{"formula": "a 2-atom Pd cluster on bare Si(100), with buckled dimers (p(2×2))", "case": "lowest form found, unreacted with the surface", "xc": "rev-vdW-DF2", "remark": "the same calculation in r2SCAN+rVV10 missed its lab check; an atom lies within the surface", "E_form per atom (vs. bulk metal) [eV]": 0.10, "binding energy per atom relative to free atoms (positive = bound) [eV]": 3.93}
{"formula": "Pd_2 adsorbed on C54-phase TiSi2(001), clean surface", "case": "most stable isomer identified, with any surface reaction", "xc": "RPBE", "remark": "the same calculation in r2SCAN+rVV10 missed its lab check; may include a change of the surface itself; it reacts with the surface, and a lower structure may well be missing; this method wrongly makes the bulk metal magnetic; the thin slab distorts; the surface is metastable, as it has a lower form", "E_form per atom (vs. bulk metal) [eV]": -0.82}
{"formula": "adsorbed niobium cluster of 4 atoms on single-layer MoTe2", "case": "lowest total energy among the structures sampled, no cluster-surface reaction", "xc": "PBEsol", "remark": "the same calculation in r2SCAN+rVV10 missed its lab check", "E_form per atom (vs. bulk metal) [eV]": 2.84}
{"formula": "a 4-atom Nb cluster on a free monolayer of MoS2, with one top S in 16 missing", "case": "lowest form found, unreacted with the surface", "xc": "r²SCAN+rVV10", "remark": "this method missed its lab check; rests on an intact structure that is metastable against reacting with the surface; the flat form isn't level", "E_form per atom (vs. bulk metal) [eV]": 1.85, "binding energy per atom relative to free atoms (positive = bound) [eV]": 4.91}
{"formula": "adsorbed niobium cluster of 3 atoms on clean InP(110)", "case": "most stable isomer identified, with any surface reaction", "xc": "PBEsol", "remark": "the same calculation in r2SCAN+rVV10 missed its lab check; an atom lies within the surface; it reacts with the surface, and a lower structure may well be missing", "E_form per atom (vs. bulk metal) [eV]": 0.57}
{"formula": "Zn_4 on ML 1T-SnS2", "case": "lowest total energy among the structures sampled, no cluster-surface reaction", "xc": "PBEsol", "remark": "the same calculation in r2SCAN+rVV10 missed its lab check; the flat form isn't level", "E_form per atom (vs. bulk metal) [eV]": 0.66, "binding energy per atom relative to free atoms (positive = bound) [eV]": 0.92, "energy to split into supported clusters of 2 and 2 atoms [eV]": 0.49}
{"formula": "a 2-atom Ti cluster on hydroxylated α-Al2O3(0001), with 15.3 bridging OH per nm²", "case": "lowest form found, including any reaction with the surface", "xc": "r²SCAN+rVV10", "remark": "this method missed its lab check; it reacts with the surface, and a lower structure may well be missing", "E_form per atom (vs. bulk metal) [eV]": 0.11, "binding energy per atom relative to free atoms (positive = bound) [eV]": 4.76}
{"formula": "Pd_6 on ML 1T-HfS2", "case": "lowest total energy among the structures sampled, no cluster-surface reaction", "xc": "r²SCAN+rVV10", "remark": "this method missed its lab check; a larger cell may hold a lower, longer shape; this method wrongly makes the bulk metal magnetic", "E_form per atom (vs. bulk metal) [eV]": 1.04}
{"formula": "Mg_4 cluster on α-cristobalite SiO2(101) (2.4 OSiMe3/nm², 2.4 OH/nm²)", "case": "lowest total energy among the structures sampled, no cluster-surface reaction", "xc": "rev-vdW-DF2", "remark": "the same calculation in r2SCAN+rVV10 missed its lab check", "E_form per atom (vs. bulk metal) [eV]": 1.03, "binding energy per atom relative to free atoms (positive = bound) [eV]": 0.34}
{"formula": "clean m-WO3(001) surface with an adsorbed Ir_3 cluster", "case": "lowest total energy among the structures sampled, no cluster-surface reaction", "xc": "PBEsol", "remark": "the same calculation in r2SCAN+rVV10 missed its lab check", "E_form per atom (vs. bulk metal) [eV]": 2.99, "binding energy per atom relative to free atoms (positive = bound) [eV]": 5.39}
{"formula": "a 5-atom Ni cluster on β-Si3N4(10-10) with 4.5 NH2 and 4.5 NH per nm²", "case": "lowest form found, unreacted with the surface", "xc": "PBEsol", "remark": "the same calculation in r2SCAN+rVV10 missed its lab check; an atom lies within the surface; rests on an intact structure that is metastable against reacting with the surface; the program warned about an electronic state", "E_form per atom (vs. bulk metal) [eV]": 1.87, "binding energy per atom relative to free atoms (positive = bound) [eV]": 3.59, "energy to split into supported clusters of 3 and 2 atoms [eV]": 2.38}
{"formula": "a 5-atom Mo cluster on bare monoclinic ZrO2(-111)", "case": "lowest form found, unreacted with the surface", "xc": "r²SCAN+rVV10", "remark": "this method missed its lab check", "E_form per atom (vs. bulk metal) [eV]": 2.41, "binding energy per atom relative to free atoms (positive = bound) [eV]": 3.58, "energy to split into supported clusters of 3 and 2 atoms [eV]": 3.21}